At2Cd (R-3m) / LDA / B_0: 20 GPa
MgTi2Pt2 (P4/mbm) / EAM (force field) (remark: doubtful: it relaxed to a cell whose proportions differ from the given one's by over 8%) / B_0: 121 GPa
Ga3PdSc4 (P4/mmm) / PET-OMat-S (machine-learned potential) / B_0: 83 GPa
BaNiSi (Cmce) / MACE-MPA-0 (machine-learned potential) / B_0: 58 GPa
AlB3In2P3Sb3 (P31m) / PET-OMAD-S (machine-learned potential) / B_0: 78 GPa
Hg2Mo2NiIr3 (I4mm) / PBEsol / B_0: 224 GPa
Ca5LaN4 (C2/m) / PET-OMat-S (machine-learned potential) / B_0: 42 GPa
AlAs6In6Sb (R3m) / PBEsol / B_0: 55 GPa
Fe3Pd5 (P4/mmm) / PBEsol / B_0: 196 GPa
SSe5Sn2Zr (Cm) / rVV10 / B_0: 32 GPa
TiAuAl (Cmcm) / PBEsol / B_0: 145 GPa
CdCl6InRb (P312) / PBEsol / B_0: 16 GPa
FeCo2Ni2 (R3m) / MEAM (force field) / B_0: 209 GPa
AgAlHg2Te4 (I-42m) / PBEsol / B_0: 46 GPa
rosiaite-type O6PbSb2 / r2SCAN / B_0: 108 GPa
Ca3Zn4 (Immm) / MACE-MPA-0 (machine-learned potential) / B_0: 33 GPa
GeLaPd3 (Imma) / PBEsol / B_0: 98 GPa
Br2Cl2Zr (P2/c) / rev-vdW-DF2 / B_0: 12 GPa
MgO8V2Zn2 (C2/m) / HSE06 / B_0: 127 GPa
BiTe3Y4 (Cmmm) / r2SCAN / B_0: 64 GPa
YLuBiSbO8 (C2) / r2SCAN / B_0: 153 GPa
Mo7Ta (R-3m) / PBEsol / B_0: 273 GPa
HfScGe2Sb2 (Imma) / PET-OMAD-S (machine-learned potential) / B_0: 92 GPa
GeNi4S8Sn (F-43m) / PET-OMat-S (machine-learned potential) / B_0: 80 GPa
HfIr3Ru3Sc3Zr2 (Imm2) / PET-OMat-S (machine-learned potential) / B_0: 173 GPa
AuCuSn (F-43m) / PBEsol / B_0: 107 GPa
Sc6MnAs2 (P-62m) / PBEsol / B_0: 89 GPa
YRh4Ge2 (P42/mnm) / PET-OMAD-S (machine-learned potential) / B_0: 177 GPa
Ca2InLaS3Se (Pm) / r2SCAN / B_0: 50 GPa
Hf4NbC2N3 (Cm) / PET-MAD-S 1.6 (machine-learned potential) / B_0: 214 GPa
Ag2CoCu (R3m) / PBEsol / B_0: 147 GPa
RuTa8 (I4/mmm) / MACE-MPA-0 (machine-learned potential) / B_0: 235 GPa